Calculated properties

compound; system; functional; remark; result
amorphous SiO2 with 4.1 OH per nm²; "band of the Si-O stretch of O bonded to Hf and Si (mixed with the Si-O stretch of OH bonded to Si; the higher in wavenumber of 2 such; one mode per cell) at the reacting site after the step O-H* + (O)2Hf(C5H5)(NMe2)* → (O)3Hf(C5H5)* + HNMe2 (earlier: HfCp(NMe2)3 binds at O-H and loses NMe2 as HNMe2, then the grafted group loses NMe2 as HNMe2 to another O-H), 1.5 nm² cell"; r2SCAN+rVV10; "one small patch, and a learned potential made the glass; the product may have lower forms"; "avg. bond length (stretching bonds) 1.617 angstrom; Cartesian spring constant between the bonded atoms along the internuclear axis 25.4 eV/Å²; portion of the band attributable to the stated motion 51 %"
amorphous Ga-Zn oxide (Ga:Zn = 2:1); "Ga atom (bonded to 4 O; 3.10 Å from the defect) at interstitial H (charge -1; as H on metal; nearest metals Zn at 1.7 Å, Zn at 1.7 Å, Ga at 2.5 Å, Ga at 3.1 Å and Ga at 3.3 Å)"; r2SCAN; "not checked against measurements; a learned potential made the glass; usually not the lowest form at this charge; includes a lasting rearrangement of the glass; without the cell's charged background, about 0.2 eV higher per unit of positive charge; with the core hole its sign may differ"; "Ga 1s BE shift (initial state only) vs. mean Ga BE of the defect-free film 0.06 eV; ΔEB(Ga 1s, initial state) with respect to the same site in the defect-free cell -0.28 eV"